Crystal; Case; Theory; Remark; Result
Ti2Pd on top of Si(111); -; r²SCAN with HSE06 band edges; this method failed its lab check; "Ec − EF at the interface 0.36 eV; EF − Ev at the interface 0.76 eV"
amorphous Ga0.7Al0.3O0.91N0.39 on InAlAs2; -; dielectric-dependent PBE0; "a learned potential made the glass; this method failed its lab check"; calculated Eg of the dielectric 4.031 eV
CdTe/CdxMg1−xTe (x = 0.5), (001) orientation, at the in-plane lattice constant of CdTe; -; HSE06+SOC; -; "CBO (Cd0.5Mg0.5Te relative to CdTe) 0.468 eV; VBO (CdTe relative to Cd0.5Mg0.5Te) 0.315 eV; calculated band gap of CdTe 1.266 eV; calculated band gap of Cd0.5Mg0.5Te 2.049 eV"
NbRh3 on top of AlN(000-1); -; r2SCAN; -; interfacial energy γ 2.26 J/m2
hexagonal WSe2(0001)/cubic PbSe(111) stack; -; r²SCAN+rVV10; -; "ideal work of separation (W_sep) 0.26 J/m2; shortest interatomic distance across the interface 3.34 Å; potential step due to the interface dipole 0.01 eV"
VPd2 on top of Ge(100); -; r²SCAN with HSE06 band edges; this method failed its lab check; "Ec − EF at the interface 0.66 eV; EF − Ev at the interface -0.01 eV"
HfSe2/MoSe2 van der Waals heterostructure; -; r²SCAN+rVV10 with HSE06 band edges; this method failed a lab check: barrier for holes; VBO (MoSe2 relative to HfSe2) 0.244 eV
cubic BaF2(111)/cubic ZrN(100) stack; -; r²SCAN+rVV10; this method missed its lab check; out-of-plane high-frequency dielectric constant of the film 2.31
largely disordered Pd3Ba on amorphous HfO2; -; r2SCAN; a learned potential made the glass; "work function of the separated electrode 2.704 eV; work of separation with slabs frozen at the interface geometry 2.119 J/m2"
cubic TlBr(100)/tetragonal Cu2WS4(001) heterojunction; -; r²SCAN+rVV10 with HSE06 band edges; -; "VBO (TlBr relative to Cu2WS4) 1.30 eV; CBO (TlBr relative to Cu2WS4) 0.85 eV"
AuIn2 on InGaAs2(001); -; r²SCAN with HSE06 band edges; this method failed its lab check; "Ec − EF at the interface 0.10 eV; EF − Ev at the interface 0.42 eV"
H as an interstitial at the interface of GeO2 on Ge(001); 1.55×10¹⁴ per cm²; r2SCAN; "a nearly equal site gives another shift; energies inside the insulator are largely the cost of charging the slab; an idealized interface; this method failed its lab check"; "energy of an interstitial in bulk Ge relative to the main interface site 0.95 eV; E(interstitial at interface) − E(main interface site) 0.00 eV; energy change on moving from the main interface site to an interstitial site in the interior of GeO2 0.67 eV"
amorphous Sm0.7Ba0.3O1.35 on GaN; -; r²SCAN with hybrid band edges; "a learned potential made the glass; 4f levels left out"; valence-band offset ΔEv (barrier for holes from GaN into Sm0.7Ba0.3O1.35) 0.30 eV
rhombohedral As(0001) on top of cubic GaAs(110); -; r²SCAN+rVV10 with HSE06 band edges; this method failed a lab check: a barrier's change between two metals on one substrate; "Ec − EF at the interface 0.61 eV; EF − Ev at the interface 0.70 eV"
a-ZrO2/crystalline TiAlN2 interface; -; r²SCAN with HSE06 band edges; "a learned potential made the glass; doubtful"; EF − Ev at the interface 4.342 eV
P-62m SrP(10-10) on F-43m TiNiSn(110); -; r²SCAN+rVV10; -; "ideal work of separation (W_sep) 1.95 J/m2; shortest interatomic distance across the interface 2.42 Å; potential step due to the interface dipole -2.00 eV"
orthorhombic AlGaN2(100) [wurtzite (11-20)]/tetragonal Ba4Sb2O(001) stack; -; r²SCAN+rVV10; -; "ideal work of separation (W_sep) 0.91 J/m2; shortest interatomic distance across the interface 2.75 Å; potential step due to the interface dipole 0.86 eV"
cubic LaSn3(110)/cubic AlAs(110) stack; -; r²SCAN+rVV10; -; "shortest interatomic distance across the interface 2.72 Å; potential step due to the interface dipole -0.58 eV"
cubic AlAs(110)/orthorhombic KAuO2(010) stack; -; r²SCAN+rVV10; -; "ideal work of separation (W_sep) 0.24 J/m2; shortest interatomic distance across the interface 3.28 Å; potential step due to the interface dipole 1.20 eV"
P21/c Ba3As14(010) on Pnma SrY2O4(001); -; r²SCAN+rVV10; -; "ideal work of separation (W_sep) 0.86 J/m2; shortest interatomic distance across the interface 2.56 Å; potential step due to the interface dipole 1.40 eV"
cubic YN(100)/cubic Ag2O(100) stack; -; r²SCAN+rVV10; -; "shortest interatomic distance across the interface 2.23 Å; potential step due to the interface dipole -1.06 eV"
VPt on top of GaP(100); -; r²SCAN with HSE06 band edges; this method failed its lab check; "Ec − EF at the interface 1.09 eV; EF − Ev at the interface 1.14 eV"
F-43m BeTe(111)B on P-6m2 InSe(0001); -; r²SCAN+rVV10; -; "ideal work of separation (W_sep) 0.43 J/m2; shortest interatomic distance across the interface 2.28 Å; potential step due to the interface dipole 1.04 eV"
tetragonal Ti4O5(001)/anti-Ruddlesden–Popper Ca4Bi2O(001) stack; -; r²SCAN+rVV10; -; "shortest interatomic distance across the interface 2.35 Å; potential step due to the interface dipole -1.24 eV"